DFT results

1. SrCr2As2 [I4/mmm]: SCAN magnetic moment 0.00 μ_B/atom
2. rhombohedral AgCo [R3̄m]: DFT (PBE) magnetic moment 0.88 μ_B/atom
3. CoPdMn [I4mm]: DFT (PBE) (remark: not the ground state) magnetic moment 1.89 μ_B/atom
4. monoclinic GaFe₂N [P2₁], (010) biaxial strain, ε∥ = +3%, ε⊥ = 0: DFT (PBEsol) magnetic moment 0.49 μ_B/atom
5. FeCoO2 [P3m1], +1.5% uniaxial strain along [0001], other dimensions held: vdW-DF-C09 magnetic moment 1.70 μ_B/atom
6. tetragonal Mn₂BaF₈ [I422]: r2SCAN meta-GGA magnetic moment 0.00 μ_B/atom
7. orthorhombic SnMn₂S₄ [Cmmm], biaxial ε∥ = +2.4%, (001) plane: WC magnetic moment 0.00 μ_B/atom
8. trigonal V₂S₂SeTe [P3m1]: rev-vdW-DF2 magnetic moment 0.25 μ_B/atom